DFT results

According to r2SCAN+rVV10//rev-vdW-DF2, AlHCl<sub>2</sub> on the mixed aluminum/nickel-terminated NiAl (110) surface (remark: the same calculation in rev-vdW-DF2 missed its lab check on binding energies) has a ΔG<sub>ads</sub> (harmonic approximation, 200 °C, 10 Pa) of -0.98 eV, a ΔG<sub>ads</sub> (harmonic approximation, 300 °C, 10 Pa) of -0.72 eV and a ΔG<sub>ads</sub> (harmonic approximation, 400 °C, 10 Pa) of -0.47 eV.
According to transition-state theory with Eckart tunneling on ωB97M-V//ωB97X-D3(BJ), the gas-phase reaction SiCl3(CH2CH2CH3) + Si(O)(OSiH3)3 → SiCl3(CHCH2CH3) + Si(OH)(OSiH3)3 (second reactant: a molecular model of a non-bridging oxygen, which is an Si-O radical; surface modeled: silica) (remark: not checked against measurements; overstated, as the saddle lies below the reactants) has a log10 of the reaction efficiency k/k<sub>coll</sub> at 100 °C in the high-pressure limit of -5.3, a log10 of the reaction efficiency k/k<sub>coll</sub> at 200 °C in the high-pressure limit of -5.9, a log10 of the reaction efficiency k/k<sub>coll</sub> at 300 °C in the high-pressure limit of -6.3 and a log10 of the reaction efficiency k/k<sub>coll</sub> at 400 °C in the high-pressure limit of -6.5.
According to HSE06 ΔSCF on r2SCAN+rVV10 geometries, a surface Hf atom (bonded to 6 O, and to O of the adsorbate; 1.6 Å below the adsorbate-free surface's top heavy atom) beside intact adsorbed SiMe3(OEt) on OH-terminated m-HfO<sub>2</sub>(-111) (terminal OH: 2.3 nm⁻², bridging OH: 2.3 nm⁻²) (0.76 nm⁻² coverage) (remark: its lab check passed, but had no case like this; its calibration, in a metal, may not carry over; less sure for a transition metal in a compound) has a Hf 4f7/2 core-level binding energy (CLBE, from the surface's pre-adsorption vacuum level, aligned to one measured peak) of 21.66 eV.
According to r²SCAN, a F-for-C substitution neighboring a B-for-Si substitution in 4H-carborundum (4H, q = +2, Cs symmetry) has a mean separation of the defect's boron atom from 3 neighbouring carbon atoms of 1.634 Å, a mean separation of the defect's fluorine atom from 2 neighbouring silicon atoms of 1.937 Å and a total magnetic moment (spin contribution) of 0 Bohr magnetons.
According to PBEsol on r2SCAN+rVV10 geometries, a shorted capacitor of polar (Pca21) HfO2 (001) between Pt(111) electrodes (8 cation planes thick, fcc Pt strained to fit the film, abrupt single-domain model, polarization counted from cubic fluorite) (remark: the same calculation in r2SCAN+rVV10 missed its lab check; the electrode is strained by up to 6.2%; an electrode reconstructed; includes any change in the interface's bonding) has a change in electron Schottky barrier height on polarization reversal (P away from minus toward the electrode) of -0.24 eV.
At the LAK + Boltzmann transport with a constant mean free path level, Pt<sub>13</sub>In<sub>9</sub> (space group C2/m) (r2SCAN-optimized geometry with lattice parameters b < c < a) (remark: the same calculation in r2SCAN missed its lab check; the mean Hall coefficient's sign depends on the scattering that is assumed) shows an orientationally averaged weak-field ordinary Hall coefficient at 295 K of -2.00 ×10⁻¹⁰ m³/C.
At the r2SCAN on r2SCAN+rVV10 geometries level, a Cl atom (bonded to 3 Rh of the surface) of reacted SiCl4 (split into Cl3Si (on Rh) and Cl (on Rh)) on bare Rh(111) (coverage 1.01 per nm²) (remark: other products may be lower) shows a ground-state q<sub>Bader</sub>(Cl) of -0.40 e, a Bader atomic charge q(Cl) in the core-hole final state, hole charge counted of -0.01 e and a Bader electrons gained by the adsorbate upon core-hole creation (overestimates the charge transfer) of 0.67.
At the r2SCAN+rVV10 level, the band of the N-H stretch of hydrogen-bonded NH bonded to two Si (2 modes per cell) at the reacting site after the step N-H* + SiMe2(NMe2)2 → N-SiMe(NMe2)2* + CH4 on β-Si<sub>3</sub>N<sub>4</sub>(0001) functionalized with NH<sub>2</sub> at 6.0/nm² and NH at 6.0/nm² (cell area 1.5 nm²) (remark: not checked against measurements; the product may have lower forms) shows a per-cell infrared absorption intensity for light polarized normal to the surface of 41 km/mol.
At the r²SCAN level, an O atom (bonded to 1 In, 1 Ga and 1 Zn; 2.62 Å from the defect) at an O vacancy holding one H (charge -1; as H on metal; the missing O was bonded to 2 Ga and 1 Zn; nearest metals In at 2.0 Å, In at 2.1 Å, In at 2.4 Å, Ga at 2.8 Å and Ga at 3.5 Å) in amorphous InGaZnO<sub>4</sub> (a-InGaZnO<sub>4</sub>) (remark: not checked against measurements; a learned potential made the glass; it may ionize in a larger cell; metals trap two of the electrons, and in HSE06 such forms are almost never as stable as charge +1; without the cell's charged background, about 0.2 eV higher per unit of positive charge; with the core hole its sign may differ) shows an initial-state ΔBE(O 1s) vs. the O mean in the defect-free film of -0.29 eV and an initial-state O 1s core-level binding energy shift relative to the same atom in the defect-free structure of -0.40 eV.
At the ωB97M-V//ωB97X-D3(BJ) level, the gas-phase dissociation ZrCl2(OtBu)⁻ → ZrCl2⁻ + OtBu (remark: not checked against measurements) shows a dissociation energy (T = 0 K) of 4.79 eV.
According to r2SCAN+rVV10, HCl/AlN(10-10), clean surface (coverage 1.08 per nm², reacted: split into Cl (on Al) and H (on N), 1 Cl-H bond opened) has a nonlocal dispersion component of E<sub>ads</sub> of -0.13 eV.
At the HSE level, a vacancy on the Zr sublattice neighboring a Ge-for-Zr substitution in m-zirconium(IV) oxide (lowest-energy state along the hop path) (remark: a rival form or path lies close; not checked against measurements) shows an Ω<sub>rel</sub> for q = -4 with E<sub>F</sub> at the valence-band maximum of 9.5 Å³ and a V<sub>rel</sub> (q = -4, E<sub>F</sub> = CBM) of 11.8 Å³.
According to harmonic transition-state theory on rev-vdW-DF2, SiFI₃(a) → SiI₃(a) + F(a) on NiSi(111)-Ni/Si (remark: this method missed its lab check on barriers; the path may rise further; only an estimate, as no saddle converged; further bonds break past the saddle) has a log10 of the forward rate coefficient in s⁻¹ at 200 °C of 9.4, a log10 of the forward rate coefficient in s⁻¹ at 300 °C of 9.9, a log10 of the forward rate coefficient in s⁻¹ at 400 °C of 10.3, a log10 of the reverse rate coefficient in s⁻¹ per surface site at 300 °C, for unit coverages of the reacting species of -4.4 and a common logarithm of the reaction probability per molecule striking the surface from the gas at 300 °C of -1.5.
At the transition-state theory on optB88-vdW//r2SCAN+rVV10 level, the reaction HfCp(NMe2)3 → Hf(C5H5)(NMe2)2* + NMe2* (HfCp(NMe2)3 = (cyclopentadienyl)tris(dimethylamido)hafnium) at a full inhibitor layer of benzenethiol (bound by PhSH → C6H5* + S* + ½ H2; 1.9 per nm²) on pristine Ru(0001) (A = 1.57 nm², P = 10 Pa) (remark: not checked against measurements; from a constrained structure, not a true saddle; the inhibitors move aside, over an unknown barrier; with estimated vibrations) shows a lg(k/s⁻¹) for the reaction starting from the adsorbed state, 250 °C of -6.8.
At the transition-state theory on HSE06-D3(BJ)//r2SCAN+rVV10 level, the reaction [C7H17NO2Si]H* + HfCl4 → [C7H17NO2Si]HfCl3* + HCl at a full inhibitor layer of (3-aminopropyl)triethoxysilane (bound by APTES + H* → SiC7H18NO2* + C2H6O; 1.4 per nm²) on amorphous SiO2 with 4.1 OH per nm² (1.45 nm² cell, gas at 10 Pa) (remark: not checked against measurements; from a constrained structure, not a true saddle; one patch of a glass that a learned potential made; the products lie above the transition state; the slab has a lower form; with estimated vibrations) shows a log10 of the net turnover frequency in s⁻¹ at 150 °C, neglecting competing reactions of -3.6, a log10 of the net turnover frequency in s⁻¹ at 250 °C, neglecting competing reactions of -2.8 and a log10 of the net turnover frequency in s⁻¹ at 350 °C, neglecting competing reactions of -2.4.
According to r2SCAN (VASP), Li_Au at the (111) intrinsic stacking fault in gold (Au) (space group Fm-3m) (bulk site taken as the zero of energy) (remark: not checked against measurements) has a site energy at 1.2 Å from the fault center (hexagonal stacking) of 0.025 eV, a site energy at 3.6 Å from the fault center (cubic stacking) of 0.007 eV, a site energy at 6.0 Å from the fault center (cubic stacking) of 0.002 eV and a site energy at 10.7 Å from the fault center (cubic stacking) of 0.000 eV.
According to r2SCAN+rVV10, the reaction Si-Si + HF → Si-F + H-Si of one molecule with one Si-Si bond in hydrogenated amorphous silicon carbide (a-SiC:H, 42 at.% H, Si<sub>40</sub>C<sub>44</sub>H<sub>60</sub> cell) (at one 2.47 Å bond picked for a low transition state, with the attacked Si bonded to 3 C and 1 Si, and the leaving Si to 3 C and 1 Si at angles of 101°, 110° and 119° to the bond, before the molecule comes) (remark: the glass is a bond-switching model) has a Bader atomic charge Q of the attacked silicon centre of 2.02 e and a Bader charge q(Si) of the leaving atom of 1.96 e.
At the HSE06 ΔSCF level, an O atom (bonded to 2 Si at 1.58 to 1.66 Å with an angle of 137°; 1.6 Å from the defect's centre; 1.8 Å into the amorphous SiO2 from the interface) at a Si dangling bond (backed by two O and one Si) (charge +1; 1.0 Å into the amorphous SiO2 from the interface) in a stack of SiO2 on Si(110) (remark: atoms' shifts narrowly missed their lab check; one small model of the interface) shows a ΔBE(O 1s) vs. the interior mean of defect-free amorphous SiO<sub>2</sub> of 0.62 eV.
According to HSE06 on r2SCAN geometries, an O atom (bonded to 3 In and 1 Zn; 2.66 Å from the defect) at interstitial H (charge -1; as a hydroxyl; nearest metals Zn at 2.2 Å, Zn at 2.4 Å, In at 2.6 Å, In at 2.6 Å and In at 2.7 Å) in amorphous oxide of In and Zn in the atomic ratio 1:1 (remark: such values missed their lab check; a learned potential made the glass; metals trap two of the electrons, and in HSE06 such forms are almost never as stable as charge +1; includes a lasting rearrangement of the glass) has a ¹⁷O quadrupole coupling C_Q (eQV_zz/h) of -1.64 MHz.
At the HSE06 on r2SCAN+rVV10 geometries level, layered hexagonal Al<sub>0.75</sub>Sc<sub>0.25</sub>N alloyed with Gd (12.5% of the cation sublattice), flat layers imposed (cell and ions relaxed to zero stress, single Al<sub>30</sub>Sc<sub>12</sub>Gd<sub>6</sub>N<sub>48</sub> SQS cell) (remark: not checked against measurements; 4f levels left out) shows a ΔE<sub>v</sub> relative to wurtzite (anion alignment) of 1.10 eV and a conduction band edge position relative to the wurtzite conduction band edge, aligned at the anions of -0.61 eV.
At the harmonic transition-state theory on RPBE//rev-vdW-DF2 level, loss of one H atom from adsorbed SiHCH₂CHCH₂ to the surface, forming SiCH₂CHCH₂* and H*, on Si-terminated CoSi₂(111) shows a log10 of the forward rate coefficient in s⁻¹ at 200 °C of 6.7, a log10 of the forward rate coefficient in s⁻¹ at 300 °C of 8.0, a log10 of the forward rate coefficient in s⁻¹ at 400 °C of 8.9 and a log10 of the reverse rate coefficient in s⁻¹ per surface site at 300 °C, for unit coverages of the reacting species of 1.7.
According to r2SCAN+rVV10, SiH(NMe2)3 adsorbed on bare Ni(111) (coverage 1.20 per nm², intact) (remark: at best metastable, as a reacted form is lower in r2SCAN+rVV10) has a net charge of the adsorbed species by Bader partitioning of 0.10 e, a change in work function on adsorption (ΔΦ) of -1.50 eV and a modulus of the adsorbate's Hirshfeld-projected spin magnetic moment of 0.05 Bohr magnetons.
At the transition-state theory on HSE06-D3(BJ)//r2SCAN+rVV10 level, the reaction [C2H3O2]* + Ru(tmm)(CO)3 → [C2H3O2]Ru(tmm)(CO)2* + CO (Ru(tmm)(CO)3 = tricarbonyl(trimethylenemethane)ruthenium) at a full inhibitor layer of acetic acid (bound by AcOH + OH* → C2H3O2* + H2O; 5.4 per nm²), less one molecule per cell, on amorphous Al<sub>2</sub>O<sub>3</sub> with 7.2 OH per 100 Å² of surface (A = 1.11 nm², P = 10 Pa) (remark: not checked against measurements; one patch of a glass that a learned potential made; the reference layer relaxed to a lower form; the slab has a lower form; with estimated vibrations) shows an Arrhenius-form activation energy for release of the gaseous product from the surface at 250 °C of 0.29 eV and a log10(k<sub>des</sub>/s⁻¹) of the gaseous product at 250 °C of 12.3.
According to transition-state theory on HSE06-D3(BJ)//r2SCAN+rVV10 with a ωB97M-V cluster correction, the reaction Si3H8(g) → Si2H5* + SiH3* (dissociative adsorption) at the two atoms of the upper terrace's last dimer (bare Si and bare Si) on otherwise H-covered Si(001)-2×1 with rebonded SB steps (4.73 nm² cell) (remark: r2SCAN+rVV10 missed its lab check on barriers) has a decadic logarithm of the rate per available site in 1/s, from the gas phase over the barrier, at 1 Torr and 400 °C of -0.3, a decadic logarithm of the rate per available site in 1/s, from the gas phase over the barrier, at 1 Torr and 600 °C of -0.1, a decadic logarithm of the rate per available site in 1/s, from the gas phase over the barrier, at 1 Torr and 800 °C of 0.1 and a decadic logarithm of the rate per available site in 1/s, from the gas phase over the barrier, at 1 Torr and 1000 °C of 0.3.
At the r2SCAN+rVV10 level, single Nb atom on freestanding pristine monolayer 1H-WS<sub>2</sub> (adsorption minimum, periodically repeated 81-atom sheet) shows a highest occupied level relative to vacuum on the atom side of -4.26 eV and a LUMO level, with the atom-side vacuum level as zero of -3.57 eV.
According to r²SCAN, hexagonal SiC (4H, P6₃mc) with 3.0×10²¹ Te atoms/cm³ occupying 6.25% of the C positions (periodic array of neutral dopants, site beside 4 Si (hexagonal), at the undoped r2SCAN lattice, site symmetry 3m) (remark: not checked against measurements; another form is close in energy, and other methods may prefer it) has a (c − c₀)/c₀ expected on cell optimisation of 2.439 %, an in-plane lattice strain (⊥ c) on relaxing the cell of 2.204 %, a relative change in lattice parameter per unit dopant concentration of 7.55 Å³ and a calculated ΔE<sub>g</sub> from dopant-induced strain only of -0.008 eV.
According to PBEsol on HSE06 geometries, Cu on Ti's site in rutile TiO2 (space group P42/mnm) (charge 0, spin 3/2, about C1 symmetry, nucleus: Cu with 6 O at 1.96 to 1.99 Å, part of the defect and with the most spin) (remark: a lower, rearranged state exists) has an atomic spin population (Voronoi partitioning) of 0.907 electrons.
According to rev-vdW-DF2, the (111) surface of RuAl (space group Pm-3m) (outer planes as cut: Ru/Al/Ru/Al at depths of 0.0/0.9/1.7/2.6 Å) (remark: not checked against measurements) has a surface formation energy (at mid-range chemical potentials) of 3.5 J/m^2, a surface formation energy (Al-poor limit) of 3.5 J/m^2 and a surface formation energy (Al-rich limit) of 3.7 J/m^2.
At the LAK on r2SCAN geometries level, an O atom (bonded to 1 In and 3 Zn at 1.95 to 2.28 Å) in amorphous oxide of In and Zn in the atomic ratio 1:3 (quenched structure 4, no defects) (remark: such values missed their lab check; a learned potential made the glass) shows a ¹⁷O quadrupole coupling C_Q (eQV_zz/h) of 3.08 MHz.
According to RPBE ΔSCF on r2SCAN+rVV10 geometries, a surface Mo atom (bonded to 10 Mo, and to Cl of the adsorbate; level with the adsorbate-free surface's top heavy atom; one of 5 alike) beside reacted SiH2Cl2 (split into SiH2 (on Mo) and 2 × Cl (on Mo)) on bare Mo(110) (coverage 0.89 per nm²) (remark: its lab check passed, but had no case like this; other products may be lower) has a Mo 3d5/2 binding energy (referenced to the Fermi level, calibrated to one measured line) of 227.74 eV and a Mo 3d5/2 binding energy shift relative to the substrate peak of -0.16 eV.
According to HSE, a Ga dangling bond (backed by two As and one O) with added H near the interface of Al2O3 on Ga-terminated GaAs(001) (in the GaAs layer, 0.5 Å from its lower cation-terminated (001) boundary with Al<sub>2</sub>O<sub>3</sub> (interface 2)) (remark: one site in one model; shallow levels aren't counted; a lower structure may be missing) has a charge state with the lowest formation energy at every Fermi level in the GaAs gap of 0.00 e.
According to PBE0-D3(BJ), the gas-phase reaction B(OMe)3 + HF → BF(OMe)2 + MeOH (remark: not checked against measurements) has a heat of reaction at 298 K (ΔH, negative if exothermic) of -11.9 kJ/mol and a molar reaction entropy Δ_rS_m at 298 K and 1 bar of 38 J/(mol K).